Calculated properties

| Formula | Symmetry | System | measured | Theory | Calculated minimum direct band gap [eV] |
|---|---|---|---|---|---|
| SnSe2 | R-3m | - | SnSe2 (CdI2 type, P-3m1): smallest direct gap 1.62 eV (single crystal, 300 K, forbidden direct transitions, optical absorption edge) | HISS+SOC | 1.310 |
| BBrO<sub>3</sub>Sn<sub>2</sub> | P321, no. 150 | in the Pb<sub>2</sub>BO<sub>3</sub>Br lattice | - | DSH | 4.447 |